Simulation summary

We ran HSEsol on Ni2MnFe [C2] (remark: doubtful: it includes the strain energy of another functional's geometry) and found that its formation energy referenced to the P2/m phases of NiFe and NiMn is -1.148 meV per atom.